Al2Ga2AsPSb2 (Pm) by DFT-PBE => bulk modulus 56 GPa
stibnite diantimony trisulfide (Pnma, No. 62), two-dimensional crystal, 1 layer by PBE+D3(BJ) => cleavage energy 0.58 J/m²
PbSnSe2 (R-3m), neutral Se vacancy, 28-atom cell by DFT-PBE (remark: doubtful) => calculated gap between filled and empty levels 0.180 eV
CaSr3 (Pm-3m), (111) surface, 13.6 Å film by DFT-PBE => surface energy 0.35 J/m²
tetragonal scheelite bismuth vanadium tetraoxide (I4₁/a, No. 88) by DFT-PBEsol => lattice constant a 5.108 Å, lattice constant c 11.57 Å, density 7.125 g/cm³, mean distance to the nearest neighbour 1.839 Å, shortest distance between two atoms 1.723 Å [experiment: a = 5.147, c = 11.722 Å (tetragonal scheelite type); BiVO4 (pucherite, Pbcn): density = 6.63 g/cm³ (calculated from unit cell, X-ray)]
Mo (molybdenum), (110) surface plane, 6.7 Å film by MEAM (force field) => surface energy 2.84 J/m² [experiment: Mo (bcc, Im-3m): mean surface energy = 2.2 J/m²]
body-centered tetragonal indium metal by DFT-PBEsol => density of states within about 0.2 eV of the Fermi level 0.442 states/eV per atom, mean Fermi velocity 15.16 10⁵ m/s
tetragonal Al₅As₄Sb (I4̄m2, No. 119), V_Al⁰ defect (site 2 of 3), 30-atom cell by DFT-PBE => calculated widest gap near the Fermi level 1.048 eV, calculated gap between filled and empty levels 0.000 eV
TaMoSe4 (P-6m2), I substituting for Se (next to 3 Mo), 1 in 16 by PBE+D3(BJ) => density of states within about 0.4 eV of the Fermi level 0.405 states/eV per atom
hexagonal MoSiC₂ (P6₃mc, No. 186), V_C⁰ defect (next to 3 Mo and 1 Si), 32-atom cell, from the pure elements by MACE-MPA-0 (machine-learned potential) => formation energy 0.64 eV
monoclinic Cd₃Zn₂S₅ (Cm, No. 8) by DFT-PBE => formation energy -0.71 eV per atom
TaW (Cmmm) by DFT-PBE => density of states within about 0.2 eV of the Fermi level 0.756 states/eV per atom, mean Fermi velocity 6.274 10⁵ m/s